We ran GFN1-xTB (tight binding) on GaAl2PAs2 (I-4m2) and found that its shear modulus (Hill average) is 32.36 GPa, its Young's modulus (Hill average) is 83.23 GPa, its elastic constant C11 is 115.7 GPa, its elastic constant C12 is 30.08 GPa, its elastic constant C13 is 50.24 GPa and its elastic constant C33 is 91.33 GPa.
When CaRhGe3 (I4mm) is calculated with PET-OMAD-S (machine-learned potential), the shear modulus (Hill average) is 20.37 GPa, the Young's modulus (Hill average) is 56.78 GPa, the elastic constant C11 is 98.42 GPa, the elastic constant C12 is 79.53 GPa, the elastic constant C13 is 80.27 GPa and the elastic constant C33 is 133.5 GPa.
When ZrNb2C2 (Immm) is calculated with PET-MAD-S 1.6 (machine-learned potential), the shear modulus (Hill average) is 121.2 GPa, the Young's modulus (Hill average) is 298.9 GPa, the Poisson's ratio (Hill average) is 0.233, the longitudinal speed of sound in a polycrystal is 7.007 km/s, the transverse speed of sound in a polycrystal is 4.132 km/s and the elastic Debye temperature is 564.4 K.
We ran PET-OMAD-S (machine-learned potential) on ZrSn2SiO8 (Cmm2) and found that its shear modulus (Hill average) is 102.0 GPa, its Young's modulus (Hill average) is 263.4 GPa, its Poisson's ratio (Hill average) is 0.291, its longitudinal speed of sound in a polycrystal is 7.586 km/s, its transverse speed of sound in a polycrystal is 4.117 km/s and its elastic Debye temperature is 612.2 K.
We ran DFT-PBEsol on ordered Sc0.2In0.8N (I-4m2) and found that its shear modulus (Hill average) is 49.13 GPa, its Young's modulus (Hill average) is 131.7 GPa, its elastic constant C11 is 228.2 GPa, its elastic constant C12 is 69.60 GPa and its elastic constant C13 is 119.2 GPa.
When BaCaAlAu2 (I-4m2) is calculated with PET-OMAD-S (machine-learned potential), the shear modulus (Hill average) is 7.28 GPa, the Young's modulus (Hill average) is 20.87 GPa, the elastic constant C11 is 56.90 GPa, the elastic constant C12 is 55.83 GPa, the elastic constant C13 is 44.30 GPa and the elastic constant C33 is 69.68 GPa.
When Hf3ZrCN3 (P4/mmm) is calculated with MACE-MPA-0 (machine-learned potential), the shear modulus (Hill average) is 155.2 GPa, the Young's modulus (Hill average) is 391.6 GPa, the elastic constant C11 is 474.2 GPa, the elastic constant C12 is 183.1 GPa, the elastic constant C13 is 154.5 GPa and the elastic constant C33 is 528.2 GPa.
We ran PET-OMat-S (machine-learned potential) on Sn4HgPbS2Te4 (Cm) and found that its shear modulus (Hill average) is 10.99 GPa, its Young's modulus (Hill average) is 26.93 GPa, its Poisson's ratio (Hill average) is 0.225, its longitudinal speed of sound in a polycrystal is 2.219 km/s, its transverse speed of sound in a polycrystal is 1.321 km/s and its elastic Debye temperature is 137.1 K.
We ran SevenNet-l3i5 (machine-learned potential) on YNi2Ga4 (I4/mmm) and found that its shear modulus (Hill average) is 21.62 GPa, its Young's modulus (Hill average) is 60.32 GPa, its elastic constant C11 is 132.3 GPa, its elastic constant C12 is 103.2 GPa, its elastic constant C13 is 58.82 GPa and its elastic constant C33 is 155.9 GPa.
We ran DFT-PBEsol on potassium nitrite (C2) and found that its shear modulus (Hill average) is 5.05 GPa, its Young's modulus (Hill average) is 13.88 GPa, its Poisson's ratio (Hill average) is 0.374, its longitudinal speed of sound in a polycrystal is 3.590 km/s and its transverse speed of sound in a polycrystal is 1.612 km/s.
We ran SevenNet-0+D3(BJ) (machine-learned potential) on CaAgSeCl (R-3m) and found that its shear modulus (Hill average) is 15.23 GPa, its Young's modulus (Hill average) is 40.52 GPa, its elastic constant C11 is 67.08 GPa, its elastic constant C12 is 38.15 GPa, its elastic constant C13 is 33.00 GPa and its elastic constant C33 is 38.45 GPa.
We ran PET-OMat-S (machine-learned potential) on Mo2RuNi (I4/mmm) and found that its shear modulus (Hill average) is 113.9 GPa, its Young's modulus (Hill average) is 297.4 GPa, its elastic constant C11 is 331.4 GPa, its elastic constant C12 is 235.9 GPa, its elastic constant C13 is 190.8 GPa and its elastic constant C33 is 391.7 GPa.
We ran PET-OMAD-S (machine-learned potential) on Y3ZrO (Pm-3m) and found that its shear modulus (Hill average) is 35.71 GPa, its Young's modulus (Hill average) is 92.59 GPa, its elastic constant C11 is 102.7 GPa, its elastic constant C12 is 62.38 GPa, its elastic constant C44 is 52.40 GPa and its Poisson's ratio (Hill average) is 0.296.
We ran MACE-MPA-0 (machine-learned potential) on Nb4AuC2S (P-6m2) and found that its shear modulus (Hill average) is 73.85 GPa, its Young's modulus (Hill average) is 192.5 GPa, its elastic constant C11 is 254.9 GPa, its elastic constant C12 is 95.46 GPa, its elastic constant C13 is 129.8 GPa and its elastic constant C33 is 251.8 GPa.
When In6AsP3Sb2 (P1) is calculated with PET-MAD-S 1.6+D3(BJ) (machine-learned potential), the shear modulus (Hill average) is 25.02 GPa, the Young's modulus (Hill average) is 65.46 GPa, the Poisson's ratio (Hill average) is 0.308, the Vickers hardness (empirical estimate) is 3.777 GPa, the longitudinal speed of sound in a polycrystal is 4.111 km/s and the transverse speed of sound in a polycrystal is 2.164 km/s.
We ran PET-OMat-S (machine-learned potential) on Pd2AgSn2 (P-3m1) and found that its shear modulus (Hill average) is 23.89 GPa, its Young's modulus (Hill average) is 65.96 GPa, its elastic constant C11 is 116.6 GPa, its elastic constant C12 is 81.46 GPa, its elastic constant C13 is 66.51 GPa and its elastic constant C33 is 174.0 GPa.
We ran SevenNet-0 (machine-learned potential) on Sr2CuGe (R3m) and found that its shear modulus (Hill average) is 6.33 GPa, its Young's modulus (Hill average) is 16.53 GPa, its elastic constant C11 is 42.66 GPa, its elastic constant C12 is 12.10 GPa, its elastic constant C13 is 5.67 GPa and its elastic constant C33 is 14.76 GPa.
We ran DFT-PBEsol on In2GaPAs2 (I-4m2) and found that its shear modulus (Hill average) is 32.44 GPa, its Young's modulus (Hill average) is 83.01 GPa, its elastic constant C11 is 111.6 GPa, its elastic constant C12 is 27.64 GPa, its elastic constant C13 is 48.23 GPa and its elastic constant C33 is 92.71 GPa.
When Fe6CoNi2Si3 (Imm2) is calculated with SevenNet-0 (machine-learned potential), the shear modulus (Hill average) is 38.12 GPa, the Young's modulus (Hill average) is 106.8 GPa, the highest zone-centre vibration of the computed cell is 343.7 cm⁻¹, the energy of mixing from Fe2CoSi and Fe2NiSi in the F-43m structure is -4.474 meV/atom, the Poisson's ratio (Hill average) is 0.400 and the longitudinal speed of sound in a polycrystal is 5.550 km/s.
When Mo4IrPt3 (Amm2) is calculated with PET-OMat-S (machine-learned potential), the shear modulus (Hill average) is 142.1 GPa, the Young's modulus (Hill average) is 362.4 GPa, the Poisson's ratio (Hill average) is 0.276, the longitudinal speed of sound in a polycrystal is 5.385 km/s, the transverse speed of sound in a polycrystal is 2.997 km/s and the elastic Debye temperature is 400.8 K.
We ran DFT-PBEsol on Cd4Se3O (Cm) and found that its shear modulus (Hill average) is 11.41 GPa, its Young's modulus (Hill average) is 31.66 GPa, its highest zone-centre vibration of the computed cell is 384.0 cm⁻¹, its energy of mixing from CdSe and CdO in the P63mc structure is 74.01 meV/atom, its Poisson's ratio (Hill average) is 0.388 and its longitudinal speed of sound in a polycrystal is 3.241 km/s.
When HgSbO2I (P2_1/m) is calculated with DFT-r2SCAN, the shear modulus (Hill average) is 12.21 GPa, the Young's modulus (Hill average) is 30.36 GPa, the Poisson's ratio (Hill average) is 0.243, the longitudinal speed of sound in a polycrystal is 2.340 km/s and the transverse speed of sound in a polycrystal is 1.363 km/s.
We ran PET-OMAD-S (machine-learned potential) on AgCuAu2 (Pmm2) and found that its shear modulus (Hill average) is 31.71 GPa, its Young's modulus (Hill average) is 88.72 GPa, its Poisson's ratio (Hill average) is 0.399, its longitudinal speed of sound in a polycrystal is 3.544 km/s, its transverse speed of sound in a polycrystal is 1.453 km/s and its elastic Debye temperature is 195.9 K.
When BaTiTa2O8 (C2/m) is calculated with DFT-PBEsol, the shear modulus (Hill average) is 26.44 GPa, the Young's modulus (Hill average) is 66.14 GPa, the Poisson's ratio (Hill average) is 0.251, the longitudinal speed of sound in a polycrystal is 3.750 km/s and the transverse speed of sound in a polycrystal is 2.164 km/s.
We ran SevenNet-0 (machine-learned potential) on Ba2Mg3Si (R-3m) and found that its shear modulus (Hill average) is 12.87 GPa, its Young's modulus (Hill average) is 33.85 GPa, its elastic constant C11 is 49.83 GPa, its elastic constant C12 is 24.18 GPa, its elastic constant C13 is 21.39 GPa and its elastic constant C33 is 41.86 GPa.
When InAl4N4As (R3m) is calculated with PET-OMat-S (machine-learned potential), the shear modulus (Hill average) is 61.66 GPa, the Young's modulus (Hill average) is 159.3 GPa, the elastic constant C11 is 201.9 GPa, the elastic constant C12 is 75.00 GPa, the elastic constant C13 is 82.92 GPa and the elastic constant C33 is 277.5 GPa.
When BaNi2Si (R-3m) is calculated with MACE-MPA-0 (machine-learned potential), the shear modulus (Hill average) is 29.63 GPa, the Young's modulus (Hill average) is 77.91 GPa, the elastic constant C11 is 154.5 GPa, the elastic constant C12 is 61.73 GPa, the elastic constant C13 is 23.70 GPa and the elastic constant C33 is 118.6 GPa.
When CoNi3Mn4 (Im-3m) is calculated with PET-OMat-S (machine-learned potential), the shear modulus (Hill average) is 65.86 GPa, the Young's modulus (Hill average) is 174.3 GPa, the highest zone-centre vibration of the computed cell is 273.5 cm⁻¹, the energy of mixing from NiMn and CoMn in the Pm-3m structure is -1.672 meV/atom, the Poisson's ratio (Hill average) is 0.323 and the longitudinal speed of sound in a polycrystal is 5.714 km/s.
When Ru4RhAl5 (P4/m) is calculated with PET-OMAD-S (machine-learned potential), the shear modulus (Hill average) is 103.9 GPa, the Young's modulus (Hill average) is 266.0 GPa, the elastic constant C11 is 336.2 GPa, the elastic constant C12 is 121.8 GPa, the elastic constant C13 is 147.3 GPa and the elastic constant C33 is 311.9 GPa.
We ran PET-OMAD-S (machine-learned potential) on Ru2GeSb (Pmc21) and found that its shear modulus (Hill average) is 74.40 GPa, its Young's modulus (Hill average) is 193.0 GPa, its Poisson's ratio (Hill average) is 0.297, its longitudinal speed of sound in a polycrystal is 5.056 km/s, its transverse speed of sound in a polycrystal is 2.715 km/s and its elastic Debye temperature is 355.9 K.
We ran DFT-PBEsol on Rb2Cd2F4BrCl (I4mm) and found that its shear modulus (Hill average) is 9.14 GPa, its Young's modulus (Hill average) is 24.99 GPa, its highest zone-centre vibration of the computed cell is 412.6 cm⁻¹, its energy of mixing from RbCdF2Cl and RbCdF2Br in the P4mm structure is 2.486 meV/atom, its Poisson's ratio (Hill average) is 0.367 and its longitudinal speed of sound in a polycrystal is 3.230 km/s.
When NiPtAu8 (P4/m) is calculated with DFT-PBEsol, the shear modulus (Hill average) is 32.90 GPa, the Young's modulus (Hill average) is 93.30 GPa, the highest zone-centre vibration of the computed cell is 166.9 cm⁻¹, the energy of mixing from PtAu4 and NiAu4 in the I4/m structure is -1.843 meV/atom, the Poisson's ratio (Hill average) is 0.418 and the longitudinal speed of sound in a polycrystal is 3.521 km/s.